First-principles data

Q: What does PBE give for Hg substituting for Ag in AgAlTe2 in I-42d (12.5% Hg) (remark: doubtful)?
A: The total magnetic moment per cell is 0.500 μB and the max. atomic spin moment ms is 0.091 μB.

Task: estimate the r2SCAN result for the (010) face of Al3Ga2P5 in Cm (7.7-Å-thick slab).
Answer: ionization potential 5.87 eV

Task: estimate the PBEsol result for As substituting for Si (site 3 of 3) in Ta2Ti3Si3 in Ama2 (1 out of 12).
Answer: mean density of states in a window of roughly ±0.4 eV centred on EF 0.773 states/eV per atom

Q: What does revPBE give for a free-standing 2D crystal of W3S5Te in Cm (1-layer slab) (remark: doubtful)?
A: The electron band mass is 0.45 m₀.

Task: estimate the r2SCAN result for the (100) face of alpha-AlRbF4 in P4/mbm (5.2-Å-thick slab) (remark: doubtful: it includes the strain energy of another functional's geometry).
Answer: surface energy 0.52 J m⁻²

Task: estimate the r²SCAN+rVV10 result for a free-standing 2D crystal of Janus PtSSe (2 ML) (remark: doubtful).
Answer: E_vac − E_CBM 4.39 eV

Task: estimate the PBEsol result for a free-standing 2D crystal of ZnMgSn6O8 (remark: doubtful).
Answer: ionization potential 4.90 eV

Q: What does LDA give for the (11-20) face of CoRu3Mo3 in R3m (6.7-Å-thick slab) (remark: doubtful)?
A: The work function Φ is 4.10 eV.

Q: What does PBE+D3(BJ) give for a free-standing 2D crystal of VScTe10 in Amm2 (2 ML)?
A: The cleaving energy is 0.39 J m⁻².

Task: estimate the PBE result for the (111) face of Fe3Ge in Pm-3m (6.2-Å-thick slab) (remark: doubtful).
Answer: mean density of states in a window of roughly ±0.2 eV centred on EF 0.637 states/eV per atom and electron spin polarization in an energy window around EF -23.40 %

Q: What does SevenNet-l3i5 (machine-learned potential) give for P substituting for C (next to 6 Ta) in TiTa3C4 in Pm-3m (1 out of 16)?
A: The substitution energy is 1.33 eV.

Task: estimate the PBEsol result for Hg substituting for In in InAlPSb in Cm (under +2.25% of biaxial strain in the (11-20) plane (on the ordered crystal's own axes), 11.1% Hg).
Answer: lattice parameter along the a axis 7.523 Å, b-axis lattice constant 4.153 Å, c-axis length 7.124 Å, average bond length at the dopant site (4 nearest neighbors) 2.647 Å and change in average atomic volume -0.811 %